Crystal & Symmetry & Theory & Surface energy γ [J/m^2] \\
\hline
AsGePr$_{2}$ (101) & Cmcm, orthorhombic & r2SCAN & 0.77 \\